{"formula": "rhombohedral GaSi₃", "sg": "R3̄m, No. 166", "xc": "r2SCAN", "density [g/cm³]": 3.04, "energy above competing phases [meV/atom]": 127, "cohesive energy [eV/atom]": 4.08, "states at Fermi level [per eV per atom]": 0.23}
{"formula": "triclinic perovskite bismuth nickelate", "xc": "r2SCAN+U+rVV10", "volume [Å³ per atom]": 11.6}
{"formula": "HfTi4Mn2", "sg": "R-3m", "case": "(01-15) surface", "xc": "r2SCAN", "surface energy [J/m²]": 1.84}
{"formula": "trigonal iron(III) selenide", "sg": "P3̄m1, No. 164", "xc": "HSE06", "theoretical band gap [eV]": 0.00}
{"formula": "ScZrTa3C5", "sg": "I4mm", "xc": "r2SCAN", "shear modulus [GPa]": 205, "Young's modulus [GPa]": 492}
{"formula": "tetragonal Ti₄CoIr", "sg": "I4₁/amd, No. 141", "xc": "r2SCAN", "remark": "the magnetic order is undecided", "largest atomic moment [μB]": 1.41, "magnetisation [T]": 0.00, "size of the spin polarisation at Fermi level [%]": 0.00, "lead of parallel spins over the best other order [meV per magnetic atom]": -2}
{"formula": "MgTa2O5", "sg": "C2", "xc": "r2SCAN", "formation energy [eV per atom]": -2.96}
{"formula": "MgBe8C3N2", "sg": "P-3m1", "xc": "r2SCAN", "net magnetic moment [μB per atom]": 0.00}
{"formula": "Be6BO6N", "sg": "R3m", "xc": "r2SCAN", "density [g/cm³]": 3.10, "cohesive energy [eV/atom]": 6.32}
{"formula": "hexagonal RaRhCuH₆", "sg": "P6₃/m, No. 176", "xc": "r2SCAN", "formation energy [eV per atom]": -0.36}
{"formula": "MgAuInS2", "sg": "P4/nmm", "xc": "r2SCAN+rVV10", "formation energy [eV per atom]": -0.84}
{"formula": "orthorhombic Mg₂VO₄", "sg": "Imma, No. 74", "xc": "r2SCAN", "volume [Å³ per atom]": 10.4}
{"formula": "CrSeBr", "sg": "Pmmn", "xc": "r2SCAN+rVV10 fit to orders", "magnon bandwidth by the fit to orders [meV]": 80, "Curie-Weiss temperature by the fit to orders [K]": 336, "mean-field ordering temperature by the fit to orders [K]": 336}
{"formula": "CrVO3", "sg": "R32", "xc": "r2SCAN+U", "volume [Å³ per atom]": 9.9}
{"formula": "tetragonal MnTh₂N₄", "sg": "I4/mmm, No. 139", "xc": "PBEsol", "net magnetic moment [μB per atom]": 0.00}
{"formula": "tetragonal NaCaCuCl₄", "sg": "P4₁22, No. 91", "xc": "r2SCAN", "density [g/cm³]": 2.70, "cohesive energy [eV/atom]": 3.65}